Simulation summary

orthorhombic Ti2Cr2CuTe8 (space group Imm2)
functional: vdW-DF-C09
remark: doubtful: it includes the strain energy of another functional's geometry
ΔE_mix vs. F-43m Ti4CuTe8 and F-43m Cr4CuTe8: -2.891 meV/atom